Computed values

* monoclinic Ba₂Cu₂ZrS₅ in C2/m, mobile holes (h⁺): HSE06 with spin–orbit coupling Seebeck coefficient at 900 K (doping 1e+18 per cm³) 501 μV/K, Seebeck coefficient at 900 K (doping 1e+19 per cm³) 494 μV/K, Seebeck coefficient at 900 K (doping 1e+20 per cm³) 304 μV/K, Seebeck coefficient at 900 K (doping 1e+21 per cm³) 135 μV/K
* rhombohedral SrAl₂Sb₂ in R3̄m: r²SCAN+rVV10 mean on site force constant (Sr) 62 N/m, mean on site force constant (Al) 114 N/m, mean on site force constant (Sb) 112 N/m
* orthorhombic Cu₂HgSiS₄ in Pmn2₁: HSE06 with spin–orbit coupling undoped Seebeck coefficient with scattering by density of states (900 K) -908 μV/K
* RbGaH2AsO4F3 in C2/c: r²SCAN isochoric specific heat at 298 K 0.585 J/(g K)
* K3GdV2O8 in P21/m: r²SCAN net magnetic moment 0.50 μB/atom
* monoclinic K₂ZrGe₂O₇ in C2/c, at 300 K: r²SCAN lattice thermal conductivity within one 100 nm grain (a) 2.0 W/(m K), lattice thermal conductivity within one 100 nm grain (b) 1.9 W/(m K), lattice thermal conductivity within one 100 nm grain (c) 1.7 W/(m K)
* trigonal Na₃InCl₆ in P3̄1c, mobile holes (h⁺): r²SCAN with spin–orbit coupling (remark: The holes are so heavy that they may hop rather than move in bands, which the calculation assumes) Seebeck coefficient at 300 K (doping 1e+18 per cm³) 802 μV/K, Seebeck coefficient at 300 K (doping 1e+19 per cm³) 604 μV/K, Seebeck coefficient at 300 K (doping 1e+20 per cm³) 405 μV/K, Seebeck coefficient at 300 K (doping 1e+21 per cm³) 205 μV/K
* Y4GeO8 in Pnma: r²SCAN (remark: without LO-TO splitting) highest zone-center phonon frequency 779 cm-1
* tetragonal MgNi₂O₄ in I4₁/amd, at 300 K: r²SCAN+U lattice thermal conductivity 22 W/(m K), isotopically pure lattice thermal conductivity 23 W/(m K), lattice thermal conductivity in 100 nm grains 12 W/(m K), lattice thermal diffusivity 7.3 mm²/s, isochoric heat capacity 3.04 MJ/(m³ K), heat capacity weighted anharmonic linewidth percent of frequency 0.89
* Sr2SnS4 in Ama2: r²SCAN and r²SCAN+rVV10 (remark: signs depend on the cell's orientation) electrons' part of the Pockels coefficient (r42) 2.16 pm/V, electrons' part of the Pockels coefficient (r23) 2.32 pm/V, electrons' part of the Pockels coefficient (r13) -1.77 pm/V, electrons' part of the Pockels coefficient (r33) 0.94 pm/V, electrons' part of the Pockels coefficient (r51) -1.69 pm/V
* monoclinic Ag₂InGaTe₂Se₂ in C2: r²SCAN+rVV10 and r²SCAN (remark: signs depend on the cell's orientation) piezoelectric stress coefficient (e14) 0.04 C/m², piezoelectric stress coefficient (e16) -0.19 C/m², piezoelectric stress coefficient (e21) -0.07 C/m², piezoelectric stress coefficient (e22) 0.00 C/m², piezoelectric stress coefficient (e23) 0.03 C/m², piezoelectric stress coefficient (e25) 0.02 C/m²
* ZnSnAsP in I212121, at 600 K: r²SCAN cubic forces at classical thermal displacements percent of harmonic 24, four phonon percent of heat carrying phonons scattering 20, tunnelling percent of conductivity 1